- AlGaN2 (P4/mmm): HSE06 (remark: doubtful: it includes the strain energy of another functional's geometry) energy of mixing from AlN and GaN in the Fm-3m structure 37.36 meV/atom